## RbIF6 (No. 166)
PBEsol results
formation energy: -2.01 eV/atom

## TiCo2PtSi4 (titanium cobalt platinum silicide) (No. 6)
SevenNet-0 (machine-learned potential) results
formation energy: -0.51 eV/atom